First-principles data

With AFQMC on cohesion (against r²SCAN), we obtain for BeSiAsP (Cc) a cohesive energy correction ΔE_coh from AFQMC of 0.01 eV atom⁻¹.

Calculations on thortveitite-type Ca2As2O7 with AFQMC on cohesion (against r²SCAN) yield a cohesive energy correction ΔE_coh from AFQMC of -0.02 eV atom⁻¹.

With AFQMC on cohesion (against r²SCAN), we obtain for RbIO4 (I41/a) a cohesive energy correction ΔE_coh from AFQMC of -0.01 eV atom⁻¹.

With AFQMC on cohesion (against r²SCAN+rVV10), we obtain for RuSi4P4 (P1) a cohesive energy correction ΔE_coh from AFQMC of -0.04 eV atom⁻¹.

Calculations on alpha-Li3BN2 with AFQMC on cohesion (against r²SCAN) yield a cohesive energy correction ΔE_coh from AFQMC of 0.01 eV atom⁻¹.

With AFQMC on cohesion (against r²SCAN+rVV10), we obtain for AgBaTeF (P4/nmm) a cohesive energy correction ΔE_coh from AFQMC of -0.25 eV atom⁻¹.

Calculations on AgZn2BO4 (I-42m) with AFQMC on cohesion (against r²SCAN) yield a cohesive energy correction ΔE_coh from AFQMC of -0.04 eV atom⁻¹.

With AFQMC on cohesion (against r²SCAN), we obtain for K2NiF4-type ZrBa2S4 a cohesive energy correction ΔE_coh from AFQMC of 0.00 eV atom⁻¹.

With AFQMC on cohesion (against r²SCAN), we obtain for AgIn3As2S2 (P-4m2) a cohesive energy correction ΔE_coh from AFQMC of 0.08 eV atom⁻¹.

With AFQMC on cohesion (against r²SCAN), we obtain for InSbS4 (I-4) a cohesive energy correction ΔE_coh from AFQMC of 0.10 eV atom⁻¹.

With AFQMC on cohesion (against r²SCAN), we obtain for chalcopyrite CuBSe2 a cohesive energy correction ΔE_coh from AFQMC of 0.00 eV atom⁻¹.

Calculations on alpha-BeSO4 with AFQMC on cohesion (against r²SCAN) yield a cohesive energy correction ΔE_coh from AFQMC of -0.08 eV atom⁻¹.

With AFQMC on cohesion (against r²SCAN), we obtain for GaAg2BS4 (I-4) a cohesive energy correction ΔE_coh from AFQMC of 0.05 eV atom⁻¹.

With AFQMC on cohesion (against r²SCAN), we obtain for Sn2BaBr6 (P-31m) a cohesive energy correction ΔE_coh from AFQMC of 0.12 eV atom⁻¹.

Calculations on BeZnO2 (Pmc21) with AFQMC on cohesion (against r²SCAN) yield a cohesive energy correction ΔE_coh from AFQMC of -0.06 eV atom⁻¹.

Calculations on AlGeS (R-3m) with AFQMC on cohesion (against r²SCAN) yield a cohesive energy correction ΔE_coh from AFQMC of 0.10 eV atom⁻¹.